DFT results

We ran r2SCAN on HSE06 geometries on a complex of a Na-on-Zn substitution and a N-on-O substitution in wurtzite zinc monoxide in P63mc (charge +2, spin 1, about C1 symmetry, nucleus: Zn with 3 O at 1.93 Å and 1 N at 2.08 Å, 2.08 Å from the atom with the most spin) and found that its quadrupole coupling constant of ⁶⁷Zn is 30.8 MHz and its local spin population from Voronoi analysis is 0.056 electrons.